Zn2MgBaF8 [P-1] | r2SCAN meta-GGA | field gradient Vzz (Ba): 18.4 ×10²¹ V/m² | field gradient's asymmetry (Ba): 0.76 | quadrupole coupling size (Ba): 105 MHz | highest NQR line (Ba): 57.4 MHz | field gradient Vzz (Mg): 1.09 ×10²¹ V/m² | field gradient's asymmetry (Mg): 0.95
PaCr2Tl3Se6 [C2/m] | r²SCAN+rVV10 | field gradient Vzz (Cr): -0.62 ×10²¹ V/m² | field gradient's asymmetry (Cr): 0.43 | quadrupole coupling size (Cr): 2.26 MHz | highest NQR line (Cr): 1.16 MHz
Ga5ZnY2 [I4mm] | r2SCAN meta-GGA | field gradient Vzz (Y): 0.83 ×10²¹ V/m² | field gradient's asymmetry (Y): 0.18 | field gradient Vzz (Zn): 5.08 ×10²¹ V/m² | field gradient's asymmetry (Zn): 0.00 | quadrupole coupling size (Zn): 15.0 MHz | highest NQR line (Zn): 4.49 MHz
C7H8Br3N [P21/c] | r²SCAN+rVV10 | field gradient Vzz (N): 2.28 ×10²¹ V/m² | field gradient's asymmetry (N): 0.42 | quadrupole coupling size (N): 1.13 MHz | highest NQR line (N): 0.966 MHz